Computed values

We ran r2SCAN+rVV10//rev-vdW-DF2 on the SiH2I2* → SiH2I* + I* step on Si-terminated NbSi2(10-12) at a N(CH3)2 precoverage of 3.9 nm⁻² (1.53 nm² cell) (remark: the same calculation in rev-vdW-DF2 missed its lab check on clean surfaces' barriers; the layer rearranges into a higher form than its reference, and a lower one may exist; any barrier to entering the layer is left out; only an estimate, as no saddle converged) and found that its TS energy vs. gas-phase reactant is 0.31 eV. We ran r2SCAN+rVV10//rev-vdW-DF2 on the elementary step CH3OH* → CH3O* + H* on Ru(0001) precovered with 1.9 cyclopentadienyl groups per nm² (1.59 nm² cell) (remark: the same calculation in rev-vdW-DF2 missed its lab check on clean surfaces' barriers; any barrier to entering the layer is left out) and found that its TS energy vs. gas-phase reactant is -0.22 eV. We ran RPBE//rev-vdW-DF2 on the MoSi2(10-11) surface reaction SiI2* → SiI* + I* (hexagonal crystal structure, Si-terminated slab) and found that its TS energy vs. gas-phase reactant is -1.58 eV. We ran RPBE//rev-vdW-DF2 on the loss of one Cl atom from adsorbed MoCl5 to the Mo(321) surface, leaving MoCl4* and Cl*, at a NH precoverage of 10.8 per nm² (1.11 nm² cell) (remark: the saddle has no imaginary mode on a rigid slab; the layer rearranges into a higher form than its reference, and a lower one may exist) and found that its TS energy vs. gas-phase reactant is -0.95 eV. We ran RPBE//rev-vdW-DF2 on the reaction Ru(dmbd)(CO)3* → Ru(CO)3* + dmbd* on Al-terminated RuAl(100) precovered with 14.9 Al per nm² (1.61 nm² cell, dmbd: 2,3-dimethylbutadiene) (remark: the barrier may be far too high, as the path may not begin at the reactant's lowest pose; the layer is metastable; only an estimate, as no saddle converged; further bonds break past the saddle) and found that its TS energy vs. gas-phase reactant is 1.13 eV. We ran RPBE//rev-vdW-DF2 on the surface reaction SiH2I2(ads) → SiH2I(ads) + I(ads) on CoSi(100) (Co/Si termination, Co precoverage 20.5 nm⁻²) (1.17 nm² cell) (remark: further bonds break past the saddle) and found that its TS energy vs. gas-phase reactant is 0.08 eV. When the reaction Al(CH3)2Cl* → Al(CH3)2* + Cl* on Al-terminated γ-TiAl(110) precovered with 6.6 I per nm² (1.37 nm² cell) is calculated with RPBE//rev-vdW-DF2 (remark: the surface itself rearranges; the layer rearranges into a higher form than its reference, and a lower one may exist; may include a further rebuilding of the surface; any barrier to entering the layer is left out), the TS energy vs. gas-phase reactant is 0.83 eV. We ran rev-vdW-DF2 on SiH2I2(ads) → SiHI2(ads) + H(ads) on Si-terminated PtSi(011), axes b < a < c, at an F precoverage of 5.1 nm⁻² (1.58 nm² cell) (remark: this method missed its lab check on clean surfaces' barriers; any barrier to entering the layer is left out) and found that its TS energy vs. gas-phase reactant is 0.01 eV. When the elementary step HCOOH* → CHOH* + O* on Ir(211) precovered with 1.6 cyclopentadienyl groups per nm² (1.82 nm² cell) is calculated with RPBE//rev-vdW-DF2 (remark: any barrier to entering the layer is left out), the TS energy vs. gas-phase reactant is 0.34 eV. We ran r2SCAN+rVV10//rev-vdW-DF2 on the reaction CoCp(CO)2* → Co(cyclo[CCHCHCHCH])(CO)2* + H* on Si-terminated CoSi2(111) precovered with 6.1 Co per nm² (1.49 nm² cell) (remark: the same calculation in rev-vdW-DF2 missed its lab check on clean surfaces' barriers; may include the slab's own magnetism) and found that its TS energy vs. gas-phase reactant is -2.56 eV and its ΔΔE_TS (covered − clean, each vs. gas phase) is -1.58 eV. When the reaction CH3CH2I* → C2H5* + I* on Rh(111) precovered with 1.9 (EtCp) per nm² (1.57 nm² cell) is calculated with RPBE//rev-vdW-DF2 (remark: any barrier to entering the layer is left out), the TS energy vs. gas-phase reactant is 0.27 eV. We ran RPBE//rev-vdW-DF2 on SiI3OCH(CH3)2* dissociation to SiI2OCH(CH3)2* and I* on C54-phase TiSi2(131) with mixed Si/Ti termination (indexed with a < b < c) (remark: it probably has a faster way to split) and found that its TS energy vs. gas-phase reactant is -0.88 eV. We ran rev-vdW-DF2 on the dissociation of SiHCl3* into SiHCl2* and Cl* on the Si-terminated (112) surface of tetragonal WSi2 precovered with 14.5 Si/nm² (1.24 nm² cell) (remark: this method missed its lab check on clean surfaces' barriers; the search may have missed a lower arrangement of the layer; the saddle is mainly another motion than the bond's breaking) and found that its TS energy vs. gas-phase reactant is -0.04 eV. When the reaction Ni(tmeda)Cl2* → Ni(tmeda)Cl* + Cl* on Ni/Si-terminated NiSi(111) precovered with 5.2 Cl per nm² (1.54 nm² cell, tmeda: tetramethylethylenediamine) is calculated with rev-vdW-DF2 (remark: this method missed its lab check on clean surfaces' barriers; the layer rearranges into a higher form than its reference, and a lower one may exist; the search may have missed a lower arrangement of the layer; any barrier to entering the layer is left out), the TS energy vs. gas-phase reactant is -1.14 eV. When the reaction Si(CH3)3(OC(CH3)(CHC(CH3)(O)))* → acac* + Si(CH3)3* on Ni(111) (acac: acetylacetonate) is calculated with RPBE//rev-vdW-DF2, the TS energy vs. gas-phase reactant is 2.12 eV. We ran RPBE//rev-vdW-DF2 on the surface reaction SiH2I2_ad → SiHI2_ad + H_ad on Si-terminated Mo3Si(110) in the presence of 8.9 coadsorbed Cl per nm² (1.35 nm² cell) (remark: the barrier may be too high, as the path starts above the reactants' lowest state; the surface itself rearranges; the layer rearranges into a higher form than its reference, and a lower one may exist) and found that its TS energy vs. gas-phase reactant is 4.08 eV. We ran RPBE//rev-vdW-DF2 on the reaction Ni(iPr-dad)2* → Ni(CH3CH(CH3)NCHCHNC(CH3)CH3)(iPr-dad)* + H* on Al/Ni-terminated NiAl(110) precovered with 21.9 Ni per nm² (1.64 nm² cell, iPr-dad: 1,4-diisopropyl-1,4-diazabutadiene) and found that its TS energy vs. gas-phase reactant is 1.69 eV. We ran RPBE//rev-vdW-DF2 on the reaction Cu(P(CH3)3)(Cp)* → Cu(P(CH3)3)* + (Cp)* on Al-terminated θ-CuAl2(001) precovered with 6.6 CH3 per nm² (1.83 nm² cell) (remark: the saddle has no imaginary mode on a rigid slab; the surface itself rearranges; the layer rearranges into a higher form than its reference, and a lower one may exist) and found that its TS energy vs. gas-phase reactant is 2.66 eV. We ran RPBE//rev-vdW-DF2 on the surface reaction TaBr5_ad → TaBr4_ad + Br_ad on Si-terminated TaSi2(10-12) in the presence of 13.8 coadsorbed H per nm² (1.53 nm² cell) (remark: any barrier to entering the layer is left out) and found that its TS energy vs. gas-phase reactant is 0.89 eV. We ran r2SCAN+rVV10//rev-vdW-DF2 on the reaction SiH3CH3* → CH3* + SiH3* on Ru/Si-terminated CsCl-type RuSi(110) precovered with 13.4 O per nm² (0.97 nm² cell) (remark: the same calculation in rev-vdW-DF2 missed its lab check on clean surfaces' barriers; the layer has a lower arrangement that the search missed; the surface itself rearranges; counts from the reactant's rearranged layer; the top may be too high, as its layer is in a higher form than the reactant's; may include a further rebuilding of the surface) and found that its TS energy vs. gas-phase reactant is 3.57 eV. We ran optB88-vdW//rev-vdW-DF2 on the fragmentation of surface-bound SiH3CH3 into CH3 and SiH3 adsorbates on Si-terminated NiSi2(111) after preadsorption of 9.5 × 10¹⁴ Cl atoms/cm² (1.15 nm² cell) (remark: the same calculation in rev-vdW-DF2 missed its lab check on clean surfaces' barriers; the barrier may be too high, as the path starts above the reactants' lowest state; the surface itself rearranges; the layer rearranges into a higher form than its reference, and a lower one may exist) and found that its TS energy vs. gas-phase reactant is 2.73 eV and its ΔΔE_TS (covered − clean, each vs. gas phase) is 1.40 eV.